{"formula": "RbK₃Na₄S₄", "sg": "I4mm", "case": "+1.8% [100]/[001] shear strain", "xc": "r2SCAN+D4", "orientationally averaged electronic relative permittivity ε_r,∞": 3.260, "zero-frequency electronic refractive index (directional average)": 1.806}
{"formula": "CsGaSbH", "sg": "P3m1", "xc": "DFT-LDA", "remark": "doubtful: the k-mesh, or the interpolation on it, may be too coarse", "orientationally averaged electronic relative permittivity ε_r,∞": 11.03}
{"formula": "zinc telluride", "sg": "R3m", "experiment": "ZnTe (F-43m): refractive index 3.1 (single crystal, at 590 nm); ZnTe (sphalerite, F-43m): electronic permittivity 7.28", "xc": "DFT (PBEsol)", "remark": "doubtful", "orientationally averaged electronic relative permittivity ε_r,∞": 8.912, "zero-frequency electronic refractive index (directional average)": 2.985}
{"formula": "Cs2Rb2CdP2", "sg": "R-3m", "xc": "DFT (PBEsol)", "remark": "doubtful", "orientationally averaged electronic relative permittivity ε_r,∞": 5.230, "direction-averaged lattice contribution to the thermal conductivity at 300 K [W m-1 K-1]": 0.767, "300 K lattice thermal conductivity (LTC) transverse to the c axis [W m-1 K-1]": 0.818, "lattice contribution to the c-axis thermal conductivity at 300 K [W m-1 K-1]": 0.667, "mean phonon thermal conductivity κ_ph at 300 K, excluding phonon-isotope scattering [W m-1 K-1]": 0.769, "zero-frequency electronic refractive index (directional average)": 2.287}